[r2SCAN+rVV10] fluorinated α-phase Al₂O₃(0001) with 15.3 F per square nanometre, ligand transfer F* + HCOOH → HCOO* + HF, which hands HCOO to a top Al atom (originally bonded to 3 O and 3 F), cell area 1.37 nm² (remark: the ligand ends on another atom): O-Al distance in the product between the atoms that were meant to bond = 3.57 Å